Simulation summary

(012)-oriented CoNi₃Ge₄ surface [P2₁/m]
functional: RPBE
adsorption energy of whole H2O in RPBE: -0.08 eV

(111)-oriented ZrNi₂Rh surface [P4/mmm]
functional: RPBE
adsorption energy of whole H2O in RPBE: -0.53 eV

(100)-oriented Fe₃Co₄Al surface [P4/mmm]
functional: RPBE
adsorption energy of whole H2O in RPBE: -0.18 eV

Nd5Te7 [C2/m], (001) surface
functional: RPBE
adsorption energy of whole H2O in RPBE: -0.75 eV